First-principles data

At the PET-OMat-S+D3(BJ) (machine-learned potential) level, Ga3AlAs4 (Amm2) (-4.5% uniaxial strain along [001]) shows an average volume per atom of 23 Å3/atom.

At the MACE-MPA-0+D3(BJ) (machine-learned potential) level, wurtzite CdSe (+3% uniaxial strain along [11-20]) shows a frequency of the lowest Γ-point optical mode (negative values denote imaginary frequencies) of 29.73 1/cm.